First-principles data

With AM05, we obtain for Ca3ZnF8 (calcium zinc fluoride) [Cmmm] a wavenumber of the lowest-lying optical phonon at the Brillouin zone centre (negative if imaginary) of -104.6 cm⁻¹.
With DFT (PBE), we obtain for ordered In0.5Ga0.5P [P3m1] a wavenumber of the lowest-lying optical phonon at the Brillouin zone centre (negative if imaginary) of 61.16 cm⁻¹.
Calculations on TaNbP2 [Imm2] with PET-MAD-S 1.6 (machine-learned potential) yield a wavenumber of the lowest-lying optical phonon at the Brillouin zone centre (negative if imaginary) of 147.6 cm⁻¹.
Calculations on Ti4C3N [Pm-3m] (ε = +3% along [001], all other strain components zero) with DFT (PBEsol) yield a wavenumber of the lowest-lying optical phonon at the Brillouin zone centre (negative if imaginary) of 258.5 cm⁻¹.
With MACE-MPA-0 (machine-learned potential), we obtain for Sr2ZrSnO6 (strontium zirconium tin oxide) [Pmm2] a wavenumber of the lowest-lying optical phonon at the Brillouin zone centre (negative if imaginary) of 10.40 cm⁻¹.
Calculations on TiSi (titanium silicide) [Cmmm] with PET-OMAD-S (machine-learned potential) yield a wavenumber of the lowest-lying optical phonon at the Brillouin zone centre (negative if imaginary) of 187.8 cm⁻¹.
With r2SCAN meta-GGA, we obtain for ScYO3 [Cm] a wavenumber of the lowest-lying optical phonon at the Brillouin zone centre (negative if imaginary) of 57.17 cm⁻¹, a ⟨ε_∞⟩ of 4.047 and a long-wavelength index of refraction (isotropic average) of 2.012.
With PET-OMat-S (machine-learned potential), we obtain for ordered Rb3P0.5As0.5 [P-6m2] a wavenumber of the lowest-lying optical phonon at the Brillouin zone centre (negative if imaginary) of 35.81 cm⁻¹.